{"compound": "hexagonal GaPdY", "space_group": "P-62m, hexagonal", "system": "biaxially strained by -2.4% in the (0001) plane, cell otherwise fixed", "method": "r²SCAN", "remark": "doubtful", "density of states N(E) averaged over approximately E_F ± 0.2 eV [states/eV per atom]": 0.629, "E_strain [meV per atom]": 17.72}
{"compound": "triclinic C16H4Cl4N4", "space_group": "P-1, triclinic", "system": "P = 1.5 GPa", "method": "HSE06+D3", "calculated electronic band gap [eV]": 2.29}
{"compound": "monoclinic BeCd2SSe2", "space_group": "Cm, monoclinic", "method": "optB86b-vdW", "m_e* [m₀]": 0.14}
{"compound": "tetragonal O2Se", "space_group": "P42/mbc, tetragonal", "system": "uniaxially strained by -3.6% along [100], zero transverse strain", "method": "vdW-DF3-opt1", "calculated electronic band gap [eV]": 3.41}
{"compound": "orthorhombic Ca2Pb4PdPt", "space_group": "Amm2, orthorhombic", "method": "vdW-DF-C09", "density of states N(E) averaged over approximately E_F ± 0.2 eV [states/eV per atom]": 0.406}
{"compound": "Mn2Au3", "space_group": "I4/mmm", "system": "+2% biaxial strain in the (001) plane", "method": "MACE-MPA-0 (machine-learned potential)", "E_strain [meV per atom]": 3.592, "avg. in-plane stress (+ = tension) [GPa]": 1.786}
{"compound": "rhombohedral BIn3P4", "space_group": "R-3m, rhombohedral", "system": "P = 6 GPa", "method": "SOGGA", "cell volume per atom [Å^3/atom]": 16.4}
{"compound": "AgAuI4", "space_group": "C2/m", "method": "rev-vdW-DF2", "remark": "without LO-TO splitting", "highest optical phonon frequency at Γ [cm-1]": 169}
{"compound": "Co3Ni5", "space_group": "Pmm2", "method": "MS0", "remark": "doubtful: it includes the strain energy of another functional's geometry", "formation energy from the elements [eV/atom]": -0.02}
{"compound": "monoclinic C6H14O5", "space_group": "C2, monoclinic", "system": "P = 3 GPa", "method": "LDA", "m_h* (harmonic average over directions) [m₀]": 1.472}
{"compound": "rhombohedral BaCdClP", "space_group": "R3m, rhombohedral", "method": "TM", "m_h* (harmonic average over directions) [m₀]": 0.371}
{"compound": "TaW7", "space_group": "P4/mmm", "system": "-1% biaxial strain in the (100) plane", "method": "N12", "density of states N(E) averaged over approximately E_F ± 0.2 eV [states/eV per atom]": 0.357, "E_strain [meV per atom]": 5.805, "avg. in-plane stress (+ = tension) [GPa]": -5.435}